At the r²SCAN+U level, SmUO4 in R-3m shows an effective mass of electrons in the (001) plane of 10 m_0. At the DFT-HSE06 level, monoclinic Ag2PO3F (silver fluorophosphate) in C2/c shows a calculated minimum direct band gap of 2.70 eV and a calculated SOC-corrected band gap of 2.64 eV. According to DFT-r2SCAN, cubic PdBa2PoO6 in Fm-3m has a ΔHf of -1.81 eV atom⁻¹. According to DFT-r2SCAN, orthorhombic Be2B24C in C222 has a ΔHf of -0.14 eV atom⁻¹.